Computed values

HSE06 gives tetragonal Ti-Ta-Ru-Al compound TiTa$_2$Ru$_5$Al$_2$ [P4/mmm] an E$_{form}$ of -0.87 eV atom⁻¹.
PBEsol gives orthorhombic La$_3$B$_4$ (lanthanum boride) [Immm] an E$_{form}$ of -0.31 eV atom⁻¹.
r2SCAN predicts that a neutral Ge vacancy in K3GeSe3 [C2/m] (28-atom cell) has a mean outward displacement of first-shell atoms from the defect site of -0.197 Å and a largest displacement of a host atom of 0.854 Å.
HSE06 predicts that a (010) film of Al2Si2O7 (about 12 Å thick (on the ordered crystal's own axes), with Sc for the outermost Al) has an E$_{vac}$ − E$_{VBM}$ of 6.65 eV.